compound  system  functional  remark  polar displacement of the metals along the metal-oxygen chain axis [Å]
monolayer NbOBr2 (NbOI2 type)  at +4% strain along the metal-oxygen chain axis with the other axis held, relaxed from a polar start  r2SCAN+rVV10  this method missed its lab check  0.235